Computed values

Task: estimate the r²SCAN result for α-MgH2 (P42/mnm).
Answer: E_f -0.27 eV/atom
When it is measured, the formation enthalpy is -74 kJ/mol, or -0.256 eV/atom (298 K).

Task: estimate the r²SCAN result for the (11-20) facet of Ga4Co8Fe3Hf (R-3m, No. 166).
Answer: work function Φ 4.56 eV